Simulation summary

HSE06 hybrid DFT predicts that Ca1 H4 O6 in No. 2 has a computed smallest direct gap of 5.29 eV.
HSE06 hybrid DFT predicts that Ba2 F6 Mg1 in No. 164 has a computed smallest direct gap of 9.73 eV, a density ρ of 5.27 g/cc and a formation energy with respect to competing phases of 36 meV per atom.